Computed values

As measured, unstrained BaS (NaCl structure, Fm-3m) has a smallest direct gap of 3.94 eV (2 K, at X). With QSGW, we obtain for rock salt BaS (biaxial ε∥ = +1.6%, (111) plane) a computed smallest direct gap of 4.278 eV.

With rigid-ion Morse (force field), we obtain for Mg2GeSiO6 (space group Cc) (+2.4% uniaxial strain along [001]) (remark: doubtful: this method may have relaxed the cell to another structure than the given one) a V/N of 12 Å^3/atom.

With DFT (r2SCAN), we obtain for W3Mo2 (space group Fmmm, orthorhombic) (-1.5% strain applied along the [001] axis) (remark: doubtful) an E_strained − E_unstrained of 4.145 meV/atom.

With rVV10, we obtain for Ca2FeO3Br (space group P4/nmm, tetragonal) (remark: not the ground state) an average DOS within approximately ±0.4 eV of the Fermi level of 0.407 states/eV per atom, a spin polarization ratio near the Fermi energy of -71.92 % and a maximum spin magnetic moment on a single atom of 3.301 Bohr magnetons.

Calculations on Rh2MnIn (space group P4/mmm) with AM05 yield an average DOS within approximately ±0.2 eV of the Fermi level of 0.713 states/eV per atom, an average Fermi velocity of 2.336 10⁵ m/s, a spin polarization ratio near the Fermi energy of 68.59 % and a maximum spin magnetic moment on a single atom of 3.658 Bohr magnetons.

With WC, we obtain for CuSbTe2 (space group Cmmm, orthorhombic) (remark: doubtful) an average Fermi velocity of 7.167 10⁵ m/s.

Calculations on Mg3TeSe2 (space group Immm, orthorhombic) (biaxial ε∥ = +1%, (010) plane) with GLLB-SC yield a conduction-band effective mass of 0.31 m_e.

Calculations on Nb3Mn5Co3Zn (space group P3m1, trigonal) with DFT (PBEsol) yield an elastic stiffness coefficient c13 of 171.5 GPa, an elastic stiffness coefficient c33 of 389.5 GPa, an elastic stiffness coefficient c44 of 85.60 GPa, a maximum spin magnetic moment on a single atom of 0.685 Bohr magnetons, a Poisson's ratio (Hill) of 0.321 and a polycrystalline longitudinal sound velocity of 6.488 km s⁻¹.